glassy InGaZnO₄, O atom (bonded to 1 In and 3 Zn; 2.50 Å from the defect) at an O vacancy holding two H (charge 0; as two H on metals; the missing O was bonded to 2 Ga and 1 Zn; nearest metals Ga at 1.9 Å, Zn at 2.1 Å, Ga at 2.5 Å, Ga at 3.1 Å and Zn at 3.4 Å) by r2SCAN meta-GGA (remark: not checked against measurements; a learned potential made the glass; with the core hole its sign may differ) → initial-state O 1s core-level shift (CLS) from the mean O binding energy in the defect-free film -0.05 eV, O 1s binding energy shift in the initial-state approximation, relative to the same atom without the defect -0.38 eV